First-principles data

Q: What does r2SCAN give for trigonal Tl2Pt3SnS6 in P-3m1?
A: The bulk modulus is 36 GPa.

Q: What does r2SCAN give for monoclinic Bi3AsSe3 in P21/m?
A: The computed Kane energy of the transition across the least direct gap is 1.70 eV.

Task: estimate the AMSET without the carriers' screening of phonons (r²SCAN's bands fitted to HSE06's, with spin-orbit coupling) result for rhombohedral Ba3(AsO4)2 in R-3m.
Answer: mobility of electrons at 900 K by AMSET 4 cm²/(V s), peak power factor with electrons at 900 K by AMSET 1.3 μW/(cm K²), Seebeck coefficient with 10¹⁹ electrons per cm³ at 900 K by AMSET -321 μV/K, peak figure of merit with electrons at 900 K for an assumed lattice 0.11, mobility of electrons at 900 K by AMSET along the second-best axis 4 cm²/(V s) and rate at which polar phonons scatter electrons in the pure crystal at 900 K 930.1 per ps

Q: What does r2SCAN give for a (30-32)-oriented surface of hexagonal TbPtIn in P-62m?
A: The work function is 3.72 eV.